Q: What does HSE06 at r2SCAN's lattice give for V_Zn–S_O in B4 zinc oxide (q = -2, point group Cs)?
A: The ⟨d(S–Zn)⟩ over 3 Zn neighbors of the defect S is 2.247 Å.